Simulation summary

1. TiO₂:Al (rutile, 2 Al_Ti + 1 V_O in 16 f.u.), lowest arrangement found, (001) film clamped to the lattice of RuO2, space group Fmm2, the ideal rutile cell's axes a ≤ b: DFT (LDA) (remark: the same calculation in r2SCAN+rVV10 missed its lab check; the rutile cell can't hold a distortion that may lower it; functionals disagree on whether it's polar; the cell is polar, so this may be a frozen ferroelectric's response; r2SCAN+rVV10 missed a lab check of how strain shifts anatase's soft mode; undoped rutile TiO2 comes out much too soft) polar soft-mode frequency ω_SM along a 90 cm^-1, b-axis soft-mode frequency 90 cm^-1, c-axis soft-mode frequency 63 cm^-1, Δε_soft/ε_ion along a 0.22, soft-mode dielectric strength normalised to the sum over all polar phonons (E ∥ b) 0.22, soft-mode fraction of the ionic dielectric constant along c 0.36
2. 5-layer stack of WSe2 in AbA BcB CaC AcA CaC stacking, sites lettered from the bottom, anions in capitals: optB86b-vdW (remark: not checked against measurements) lattice constant (fixed at the monolayer value) 3.297 angstrom, layer-layer binding energy per vdW interface 25.13 meV/Å^2, dipole potential step (upper vacuum relative to lower vacuum) -101.6 mV, out-of-plane 2D polarization (positive upward) -0.900 pC/m